- first transition state in the aqueous oxidation of the Si-Si bond of SiH(OSiH3)2-SiH3 (a cluster model of silicon's native oxide) by H2O2, 3 further explicit waters, etchant at 1 mol/L, multistep oxidation; at this point: Si-O forms and H transfer: B3LYP-D4/C-PCM Si–Si(leaving group) distance 2.354 angstrom, magnitude of the imaginary frequency ν‡ 406 cm⁻¹, r(Si–O, forming) 1.972 angstrom, bond angle between the attacking and departing groups 87 °
- amorphous InGaZnO4 of low density (5.53 g/cm³), Zn atom (bonded to 4 O at 1.91 to 2.09 Å), defect-free, quenched sample 3: HSE06 on r2SCAN geometries (remark: such values missed their lab check; a learned potential made the glass; the sign means little, as η is near 1) ⁶⁷Zn C_Q 28.4 MHz